First-principles data

- Ga3AlSb3As (Pm, monoclinic): PBE0 (remark: doubtful: it includes the strain energy of another functional's geometry) mixing enthalpy with respect to Pm Ga3AlAs4 and Pm Ga3AlSb4 34.20 meV/atom